DFT results

Formula  Symmetry  Theory  Calculated band gap [eV]
C7H14ClNO2  P21/m, No. 11  r²SCAN+rVV10  5.47
C7H6ClNO4S  P-1, No. 2  DFT-HSE06  3.79